Computed values

| formula | space group | case | theory | remark | result |
|---|---|---|---|---|---|
| monoclinic SnSiGe2S4Se4 | C2/m | - | rVV10 | - | formation energy -0.28 eV per atom |
| Mg4ZnCd3Ga4 | P-43m | - | r2SCAN+SOC | - | computed band gap 0.00 eV |
| Cu3SbTe4 | C2/m | - | HSE | - | computed band gap 0.00 eV |
| orthorhombic AuF2 | Cmce | uniaxially strained by +1% along [001] | HSE06+D3(BJ) | - | lowest optical phonon at the zone centre (negative if imaginary) -404.2 cm⁻¹ |
| CaReF6 | R-3 | -2% biaxial strain in the (11-20) plane | GGA-PBEsol | - | magnetic moment 0.38 μB per atom |
| orthorhombic Ba2MgSb2 | Cmc2_1 | - | PET-MAD-S 1.6 (machine-learned potential) | without LO-TO splitting | highest zone-center phonon 230 cm⁻¹ |
| Sc3CoIrSn | I4/mmm | - | r²SCAN | doubtful: it relaxed to a cell whose proportions differ from the given one's by over 8% | formation energy -0.72 eV per atom |
| Tl2PBi | I-42d | on the lattice of In2PBi | MACE-MPA-0 (machine-learned potential) | without LO-TO splitting | highest zone-center phonon 270 cm⁻¹ |